Calculated properties

| Formula | Space group | Case | Method | Remark | Result |
|---|---|---|---|---|---|
| TiSi2 | Fddd | free-standing 1.24 nm thick (111) film, with a the shortest axis and c the longest, 20 atomic layers, both faces Si-terminated and cut 0.28 Å above the next Si layer, with 4.4 O atoms/nm² adsorbed in an ordered layer on the top face, 300 K, current along [1-10], by projection on atomic spheres | DFT-r2SCAN | partly reconstructed from the ideal cut | fraction of the ballistic conductance carried by layer 12 from the top (Si) 1.3 %; fraction of the ballistic conductance carried by layer 13 from the top (Si) 1.2 %; fraction of the ballistic conductance carried by layer 14 from the top (Si) 1.1 %; fraction of the ballistic conductance carried by layer 15 from the top (Si) 1.3 %; fraction of the ballistic conductance carried by layer 16 from the top (Ti) 13.6 %; fraction of the ballistic conductance carried by layer 17 from the top (Ti) 15.0 % |
| Cu | Fm-3m | free-standing 1.07 nm thick (100) film, 6 atomic layers, with 7.8 N atoms/nm² adsorbed in an ordered layer on the top face, 300 K, current along [011], by projection on atomic spheres | DFT-r2SCAN | the adsorbed layer is unstable against desorbing as molecules | fraction of the ballistic conductance carried by layer 6 from the top 16.9 % |
| ditungsten nitride | I4₁/amd | unsupported nanowire of diameter 0.46 nm with its axis along [100], made, 6 atoms per repeat, as W4N2, 300 K, current along the wire, by projection on atomic spheres | DFT-r2SCAN | magnetic here, unlike the bulk, perhaps spuriously; another spin state competes | ballistic conductance fraction at undercoordinated sites 40.0 % |
| scandium trialuminide | Pm-3m | unsupported (110) film with a thickness of 1.3 nm, made, 9 atomic layers, both faces Al-terminated, with 4.2 O atoms/nm² adsorbed in an ordered layer on the top face, 300 K, current along [001], by projection on atomic spheres | DFT-r2SCAN | - | proportion of the total ballistic conductance G_bal in the oxygen adlayer 2.9 %; fraction of the ballistic conductance carried by layer 1 from the top (Al) 5.2 %; relative contribution of atomic layer 2 from the top (aluminum and scandium) to the ballistic conductance 16.1 %; fraction of the ballistic conductance carried by layer 3 from the top (Al) 4.6 %; relative contribution of atomic layer 4 from the top (aluminum and scandium) to the ballistic conductance 17.5 %; fraction of the ballistic conductance carried by layer 5 from the top (Al) 4.9 % |
| Pt₂Al₃ | P-3m1 | unsupported (0001) film with a thickness of 2.08 nm, made, 20 atomic layers, both faces Al-terminated and cut 0.97 Å above the next Pt layer, 300 K, current along [11-20], by projection on atomic spheres | DFT-r2SCAN | - | fraction of the ballistic conductance carried by layer 7 from the top (Pt) 10.5 %; fraction of the ballistic conductance carried by layer 8 from the top (Al) 1.8 %; fraction of the ballistic conductance carried by layer 9 from the top (Pt) 10.5 %; fraction of the ballistic conductance carried by layer 10 from the top (Al) 1.7 % |
| AuAl2 | Fm-3m | free-standing 2.97 nm thick (110) film, 14 atomic layers, 300 K, current along [1-10], by projection on atomic spheres | DFT-r2SCAN | - | relative contribution of atomic layer 1 from the top (aluminum and gold) to the ballistic conductance 8.8 %; relative contribution of atomic layer 2 from the top (aluminum and gold) to the ballistic conductance 7.0 %; relative contribution of atomic layer 3 from the top (aluminum and gold) to the ballistic conductance 7.1 %; relative contribution of atomic layer 4 from the top (aluminum and gold) to the ballistic conductance 6.7 %; relative contribution of atomic layer 5 from the top (aluminum and gold) to the ballistic conductance 6.8 %; relative contribution of atomic layer 6 from the top (aluminum and gold) to the ballistic conductance 6.9 % |
| cobalt | Fm-3m | unsupported nanowire of diameter 1 nm with its axis along [100], made, 26 atoms per repeat, 300 K, current along the wire, by projection on atomic spheres | DFT-PBEsol | a lower magnetic state may have been missed | ballistic conductance fraction at undercoordinated sites 71.0 % |
| Al3Hf | I4/mmm | free-standing 2.96 nm thick (101) film, D022 structure, 33 atomic layers, both faces Al-terminated and cut 0.90 Å above the next Al layer, 300 K, current along [010], by projection on atomic spheres | DFT-r2SCAN | partly reconstructed from the ideal cut | fraction of the ballistic conductance carried by layer 7 from the top (Hf) 8.8 %; fraction of the ballistic conductance carried by layer 8 from the top (Al) 1.0 %; fraction of the ballistic conductance carried by layer 9 from the top (Al) 1.1 %; fraction of the ballistic conductance carried by layer 10 from the top (Al) 0.9 %; fraction of the ballistic conductance carried by layer 11 from the top (Hf) 9.5 %; fraction of the ballistic conductance carried by layer 12 from the top (Al) 1.0 % |
| palladium silicide | P-62m | unsupported (10-10) film with a thickness of 1.68 nm, made, 21 atomic layers, both faces Pd-terminated and cut 0.34 Å above the next Si layer, 300 K, current along [0001], by projection on atomic spheres | DFT-r2SCAN | - | fraction of the ballistic conductance carried by layer 7 from the top (Pd) 4.6 %; fraction of the ballistic conductance carried by layer 8 from the top (Pd) 4.7 %; fraction of the ballistic conductance carried by layer 9 from the top (Si) 2.0 %; fraction of the ballistic conductance carried by layer 10 from the top (Pd) 3.7 %; relative contribution of atomic layer 11 from the top (palladium and silicon) to the ballistic conductance 10.3 % |
| IrAl | Pm-3m | unsupported nanowire of diameter 2 nm with its axis along [111], made, 122 atoms per repeat, as Al61Ir61, 300 K, current along the wire, by projection on atomic spheres | DFT-r2SCAN | - | ballistic conductance fraction at undercoordinated sites 60.0 % |
| Pd₂Al₃ | P-3m1 | unsupported nanowire of diameter 1.03 nm with its axis along [10-10], made, 38 atoms per repeat, as Al22Pd16, 300 K, current along the wire, by projection on atomic spheres | DFT-r2SCAN | - | ballistic conductance fraction at undercoordinated sites 78.0 % |
| niobium phosphide | I4₁md | unsupported (112) film with a thickness of 1.09 nm, made, 10 atomic layers, unlike faces with the top one Nb-terminated, with 3.4 N atoms/nm² adsorbed in an ordered layer on the top face, 300 K, current along [1-10], by projection on atomic spheres | DFT-r2SCAN | magnetic here, unlike the bulk, perhaps spuriously; functionals differ widely on its moments | proportion of the total ballistic conductance G_bal in the nitrogen adlayer 1.1 %; fraction of the ballistic conductance carried by layer 1 from the top (Nb) 23.3 %; fraction of the ballistic conductance carried by layer 2 from the top (P) 1.6 %; fraction of the ballistic conductance carried by layer 3 from the top (Nb) 12.7 %; fraction of the ballistic conductance carried by layer 4 from the top (P) 0.9 %; fraction of the ballistic conductance carried by layer 5 from the top (Nb) 10.8 % |